Crystal; Symmetry; Method; Result
AcBi3S6; P2_1/m; the study of doping limits (r2SCAN, against HSE06's band edges); n-type doping limit below the conduction-band bottom 0.27 eV
ScInSe2; R-3m; the study of doping limits (r2SCAN, against HSE06's band edges); "n-type doping limit below the conduction-band bottom 0.90 eV; p-type doping limit above the valence-band top -0.91 eV"
ordered As2Te1.5S1.5; Cm; the study of doping limits (r2SCAN+rVV10, against HSE06's band edges); "n-type doping limit below the conduction-band bottom 0.67 eV; p-type doping limit above the valence-band top 0.21 eV"
Cu2CdSnSeS3; Cm; the study of doping limits (r2SCAN, against HSE06's band edges); "n-type doping limit below the conduction-band bottom 0.15 eV; p-type doping limit above the valence-band top 0.24 eV"
Ag2MgSiS4; I-42m; the study of doping limits (r2SCAN, against HSE06's band edges); "n-type doping limit below the conduction-band bottom 1.47 eV; p-type doping limit above the valence-band top 0.15 eV; higher doping limit 1.47 eV"
TlGaTe2; I4/mcm; the study of doping limits (r2SCAN+rVV10, against HSE06's band edges); "n-type doping limit below the conduction-band bottom -0.15 eV; p-type doping limit above the valence-band top -0.48 eV; lower doping limit -0.48 eV"
CuAlTe2; I-42d; the study of doping limits (r2SCAN+rVV10, against HSE06's band edges); "n-type doping limit below the conduction-band bottom 1.437 eV; p-type doping limit above the valence-band top -0.33 eV"
MgCd2Se3; Imm2; the study of doping limits (r2SCAN+rVV10, against HSE06's band edges); "n-type doping limit below the conduction-band bottom -0.57 eV; p-type doping limit above the valence-band top 0.09 eV"
TlAg2GaSe4; I-4; the study of doping limits (r2SCAN, against HSE06's band edges); "n-type doping limit below the conduction-band bottom -0.332 eV; p-type doping limit above the valence-band top 0.12 eV"
scheelite-type PbWO4; -; the study of doping limits (r2SCAN, against HSE06's band edges); "n-type doping limit below the conduction-band bottom 0.81 eV; p-type doping limit above the valence-band top 1.11 eV"
Zr3SiO8; I-42m; the study of doping limits (r2SCAN, against HSE06's band edges); "n-type doping limit below the conduction-band bottom 0.31 eV; p-type doping limit above the valence-band top 1.41 eV"
CuCd2AlS4; Pmn2_1; the study of doping limits (r2SCAN, against HSE06's band edges); "n-type doping limit below the conduction-band bottom 0.48 eV; p-type doping limit above the valence-band top 0.60 eV; lower doping limit 0.48 eV"
BiGeTe3; P-31m; the study of doping limits (r2SCAN+rVV10, against HSE06's band edges); "n-type doping limit below the conduction-band bottom 0.094 eV; p-type doping limit above the valence-band top -0.34 eV"
MgSn2O5; Cmcm; the study of doping limits (r2SCAN, against HSE06's band edges); "n-type doping limit below the conduction-band bottom -0.59 eV; p-type doping limit above the valence-band top 1.73 eV"
Hg2GeSiP4; I-4; the study of doping limits (r2SCAN, against HSE06's band edges); "n-type doping limit below the conduction-band bottom 0.13 eV; p-type doping limit above the valence-band top 0.18 eV; higher doping limit 0.18 eV"
Bi2Sn3Te6; R-3m; the study of doping limits (r2SCAN+rVV10, against HSE06's band edges); "n-type doping limit below the conduction-band bottom 0.42 eV; p-type doping limit above the valence-band top -0.19 eV"
ordered Mg0.5Hg0.5SiP2; I-4; the study of doping limits (r2SCAN+rVV10, against HSE06's band edges); "n-type doping limit below the conduction-band bottom 0.19 eV; p-type doping limit above the valence-band top 0.55 eV; lower doping limit 0.19 eV"
AgIn2SbTe2; I-4m2; the study of doping limits (r2SCAN+rVV10, against HSE06's band edges); "n-type doping limit below the conduction-band bottom -0.19 eV; p-type doping limit above the valence-band top 0.16 eV; lower doping limit -0.19 eV"
DyBiTe3; R3m; the study of doping limits (r2SCAN+rVV10, against HSE06's band edges); "n-type doping limit below the conduction-band bottom 0.44 eV; p-type doping limit above the valence-band top -0.03 eV"
ordered Mg0.5Cd0.5Te0.25Se0.75; C2; the study of doping limits (r2SCAN+rVV10, against HSE06's band edges); "n-type doping limit below the conduction-band bottom -0.28 eV; p-type doping limit above the valence-band top 0.16 eV"
BaMg2In6O12; P-6; the study of doping limits (r2SCAN, against HSE06's band edges); "n-type doping limit below the conduction-band bottom 2.00 eV; p-type doping limit above the valence-band top 2.46 eV"
LiAlSi; F-43m; the study of doping limits (r2SCAN, against HSE06's band edges); "n-type doping limit below the conduction-band bottom -0.45 eV; p-type doping limit above the valence-band top -0.35 eV; lower doping limit -0.45 eV"
InN; F-43m; the study of doping limits (r2SCAN, against HSE06's band edges); "n-type doping limit below the conduction-band bottom -2.44 eV; p-type doping limit above the valence-band top 0.10 eV; lower doping limit -2.44 eV"
Ga2Te3; Cc; the study of doping limits (r2SCAN+rVV10, against HSE06's band edges); "n-type doping limit below the conduction-band bottom 0.21 eV; p-type doping limit above the valence-band top -0.24 eV"
Cu2InBSe4; I-4; the study of doping limits (r2SCAN+rVV10, against HSE06's band edges); "n-type doping limit below the conduction-band bottom 1.11 eV; p-type doping limit above the valence-band top -0.29 eV"
LiBa2ReN4; P21/m; the study of doping limits (r2SCAN, against HSE06's band edges); "n-type doping limit below the conduction-band bottom -0.97 eV; p-type doping limit above the valence-band top 1.07 eV; lower doping limit -0.97 eV"
chalcopyrite In0.5Al0.5As; -; the study of doping limits (r2SCAN, against HSE06's band edges); "n-type doping limit below the conduction-band bottom -0.53 eV; p-type doping limit above the valence-band top -0.34 eV"
PrAsO4; I41/a; the study of doping limits (r2SCAN, against HSE06's band edges); "n-type doping limit below the conduction-band bottom 1.19 eV; p-type doping limit above the valence-band top 1.42 eV"
Na2BaSi2O6; P2_1; the study of doping limits (r2SCAN, against HSE06's band edges); "n-type doping limit below the conduction-band bottom 0.99 eV; p-type doping limit above the valence-band top 1.22 eV"
Y3ScO6; Ia-3; the study of doping limits (r2SCAN, against HSE06's band edges); "n-type doping limit below the conduction-band bottom -0.11 eV; p-type doping limit above the valence-band top 0.71 eV"
Ag2CdSiTe4; Pc; the study of doping limits (r2SCAN, against HSE06's band edges); "n-type doping limit below the conduction-band bottom 0.80 eV; p-type doping limit above the valence-band top 0.10 eV; higher doping limit 0.80 eV"
CuHg2BS4; I-4; the study of doping limits (r2SCAN, against HSE06's band edges); "n-type doping limit below the conduction-band bottom 0.46 eV; p-type doping limit above the valence-band top 0.12 eV; higher doping limit 0.46 eV"